Calculated properties

Task: estimate the harmonic transition-state theory on RPBE//rev-vdW-DF2 result for the reaction Ir(MeCp)(cod)* → Ir(cyclo[C(CH2)CHCHCHCH])(cod)* + H* on Ir(211) precovered with 5.5 H per nm² (1.82 nm² cell, cod: 1,5-cyclooctadiene) (remark: the barrier may be far too high, as the path may not begin at the reactant's lowest pose; any barrier to entering the layer is left out; may be too fast, as any rise to the separated fragments isn't counted).
Answer: log10 of the probability of reaction per impinging gas molecule at 300 °C, provided the layer does not block it -17.9

Task: estimate the harmonic transition-state theory on r2SCAN+rVV10//rev-vdW-DF2 result for the reaction Ru(EtCp)(dmpd)* → Ru(dmpd)* + (EtCp)* on Ru(0001) precovered with 7.5 CO per nm² (1.59 nm² cell, dmpd: 2,4-dimethylpentadienyl) (remark: the same calculation in rev-vdW-DF2 missed its lab check on clean surfaces' barriers; a lower path may have been missed; any barrier to entering the layer is left out; the saddle is mainly another motion than the bond's breaking; may be too fast, as any rise to the separated fragments isn't counted).
Answer: log10 of the probability of reaction per impinging gas molecule at 300 °C, provided the layer does not block it 0.0